| formula | space group | system | theory | remark | hole effective mass mh* harmonically averaged over directions [m_e] |
|---|---|---|---|---|---|
| CaO2 | I4/mmm | on the lattice of SrO2 | GLLB-SC | doubtful | 2.681 |
| ZrHf2O6 | C222, No. 21 | - | DFT-PBE | doubtful | 2.215 |